First-principles data

LDA on r²SCAN+rVV10 geometries predicts that a free-standing (001) film of 6 cation layers cut from polar orthorhombic (Pca21) ZrO2 (polar axis c, at +1.5% biaxial strain, bare, faces named by its polarization as cut) (remark: not checked against measurements) has an E_rel of the parent bulk at equal strain (ref. unstrained bulk m-phase, P21/c) of 87.1 meV per cation.
LDA on r²SCAN+rVV10 geometries predicts that an unsupported (111) nanosheet comprising 5 cationic layers of orthorhombic Pca21-Hf0.5Zr0.5O2 (polar axis: c, cation order: alternating Hf/Zr planes, biaxial strain: +3%, adsorbates: none) (remark: not checked against measurements) has an E_rel of the parent bulk at equal strain (ref. unstrained bulk m-phase, P21/c) of 138.3 meV per cation and a vacuum level difference between the polar faces (positive minus negative) of -0.47 eV.
HSE06 on r²SCAN+rVV10 geometries gives an unsupported (101) nanosheet comprising 8 cationic layers of orthorhombic Pca21-HfO2 (unpassivated film, in-plane lattice biaxially strained by -1.5%, c is the polar axis, surface names follow its pre-relaxation polarization) (remark: not checked against measurements) an E_rel of the parent bulk at equal strain (ref. unstrained bulk m-phase, P21/c) of 95.0 meV per cation.